A (0 0 1) slab of La₂NiGa (space group P2₁/m) (non-spin-polarized) was studied in r²SCAN+rVV10, where its electron work function equals 2.39 eV.
A (011̄2) slab of TiMnFe₄ (space group P3̄m1) was studied in r²SCAN, where its electron work function equals 4.51 eV.
A (0 0 1) slab of Co₂Sn (space group Cmcm) was studied in r²SCAN, where its electron work function equals 4.36 eV.
A (1 1 1̄) slab of Zr₂TaC₂ (space group C2/c) was studied in r²SCAN, where its electron work function equals 3.51 eV.
A (101̄2) slab of Gd₃Ni₇B₂ (space group P6₃/mmc) was studied in r²SCAN, where its electron work function equals 3.49 eV.
Within r²SCAN, a (1 1 0) slab of Th₃Si₂ (space group P4/mbm) is found to have an electron work function of 2.96 eV.
A (1 1 0) slab of Mn₁₇Fe₁₂ (space group I4̄3m) was studied in r²SCAN, where its electron work function equals 4.13 eV.
Within r²SCAN, a (0 1 0) slab of Fe₅AlSi₄ (space group P2₁2₁2₁) is found to have an electron work function of 4.43 eV.